With optB88-vdW, we obtain for MoAl12 [Im-3] (remark: doubtful) a density of states within about 0.4 eV of the Fermi level of 0.314 states/eV per atom.

Calculations on substitutional Cd on the Sn site (Cd_Sn) in hexagonal Ti3Sn (site fraction 1/6) with r²SCAN yield a density of states within about 0.4 eV of the Fermi level of 1.072 states/eV per atom.

Calculations on substitutional Na on the Al site (Na_Al) in CuAl2O4 [I41/amd] (site fraction 1/8) with LDA+U yield a density of states within about 0.4 eV of the Fermi level of 0.390 states/eV per atom, a spin polarisation near the Fermi level of -30.23 %, a net spin moment of the cell of 5.854 μB and a largest spin moment on one atom of 0.757 μB.

Calculations on O substituting for N (site 2 of 4) in ZrTi2N3 [P-3m1] (1 in 24) with PBEsol yield a density of states within about 0.4 eV of the Fermi level of 0.380 states/eV per atom.

Calculations on FeCo3Ni2(11-20) [P3m1] (film thickness 7.4 Å) with r²SCAN yield a work function of 4.22 eV.

Calculations on Nb substituting for Ti (site 2 of 2) in Ti4SnPN2 [P-6m2] (1 in 16) with LDA (remark: doubtful: it includes the strain energy of another functional's geometry) yield a substitution energy of 1.10 eV.

Calculations on a nanosheet of AlAsSiS [P3m1] (2 ML) with r2SCAN+D3(BJ) yield an electron effective mass of 0.69 m_e.

With r²SCAN, we obtain for the neutral La vacancy (V_La) (6-fold site) in La3Rh2C2N3 [I4/mmm] (supercell of 50 atoms) a mean outward shift of the defect site's first shell of neighbours of 0.255 Å and a largest shift of a host atom of 0.297 Å.

With HISS, we obtain for Pd4Te(110) [P-421c] (film thickness 11.4 Å) (remark: doubtful: it includes the strain energy of another functional's geometry) a surface energy of 1.23 J/m2.

With MACE-MPA-0 (machine-learned potential), we obtain for ScHfZr2Ti4 [Amm2] a volume of 20.0 Å³/atom.

Calculations on substitutional Ge on the Sn site (Ge_Sn) in Sr2SnO4 [Cmce] (site fraction 1/4) with HSE06 yield a lattice constant a of 5.649 Å, a lattice constant b of 12.46 Å, a lattice constant c of 5.697 Å, a mean distance from the doped site to its 6 nearest neighbours of 1.922 Å and a change in volume per atom of -3.240 %.

With HISS, we obtain for Y2Al3Si2(100) [C2/m] (film thickness 5.0 Å) a work function of 3.68 eV.

Calculations on the neutral Mn self-interstitial (Mn_i) in Na2MnSiO4 [Pc] (32-atom supercell, elemental reference states) with mBEEF (remark: doubtful: it includes the strain energy of another functional's geometry) yield a formation energy of 4.89 eV.

Calculations on a neutral Cu-on-Al antisite (14-fold site) in IrCuAl2 [Cmme] (32-atom cell) with optB86b-vdW yield a density of states within about 0.4 eV of the Fermi level of 0.189 states/eV per atom.

With GAM, we obtain for the (11-20) surface of InGaF6 [R-3] (10.3 Å film) an electron affinity of 6.06 eV.

With PBEsol+DMFT, we obtain for the (010) surface of NiSbO2 [C2221] (8.4 Å film) a largest lasting moment of a d shell in the paramagnet of 0.889 μB and a largest instantaneous moment of a d shell of 1.059 μB.